AgLa$_2$Pt$_4$Zn$_3$ in #115 by r2SCAN meta-GGA => ħω_p 3.91 eV, rms Fermi velocity ⟨v_F²⟩^(1/2) 5.14 ×10⁵ m/s, interconnect figure of merit ρλ 17.6 ×10⁻¹⁶ Ω m², minimum plasma energy ħω_p 3.79 eV, largest principal plasma frequency 3.97 eV, product of bulk resistivity and mean free path (ρ$_{0λ}$) along the optimal axis 17.6 ×10⁻¹⁶ Ω m²
AgSb$_2$Se$_4$ in #12 by r2SCAN+rVV10 => ħω_p 2.84 eV, rms Fermi velocity ⟨v_F²⟩^(1/2) 4.74 ×10⁵ m/s, interconnect figure of merit ρλ 31.0 ×10⁻¹⁶ Ω m², minimum plasma energy ħω_p 2.16 eV, largest principal plasma frequency 3.21 eV, product of bulk resistivity and mean free path (ρ$_{0λ}$) along the optimal axis 25.3 ×10⁻¹⁶ Ω m²
CPbY$_3$ in #221 by r2SCAN meta-GGA => ħω_p 3.21 eV, rms Fermi velocity ⟨v_F²⟩^(1/2) 4.57 ×10⁵ m/s, interconnect figure of merit ρλ 22.0 ×10⁻¹⁶ Ω m²
V2Ga3 in P4/m by r2SCAN meta-GGA => ħω_p 2.80 eV, rms Fermi velocity ⟨v_F²⟩^(1/2) 3.07 ×10⁵ m/s, interconnect figure of merit ρλ 20.9 ×10⁻¹⁶ Ω m², minimum plasma energy ħω_p 2.41 eV, largest principal plasma frequency 3.44 eV, product of bulk resistivity and mean free path (ρ$_{0λ}$) along the optimal axis 14.5 ×10⁻¹⁶ Ω m²